Calculated properties

At the r2SCAN+rVV10 level, hexagonal molybdenum ditelluride (P63mc) shows a ΔE relative to 2H of 8.19 meV atom⁻¹.